[ωB97X-D3(BJ)] gas-phase addition Mo((CH3)3CN)2Cl2 + HCl → Mo((CH3)3CNH)((CH3)3CN)Cl3: Hirshfeld charge on the Mo in the first reactant = 0.70 e, H-Cl distance (reacting bond in the second reactant) = 1.28 Å, H-Cl Mayer bond order (reacting bond in the second reactant) = 0.99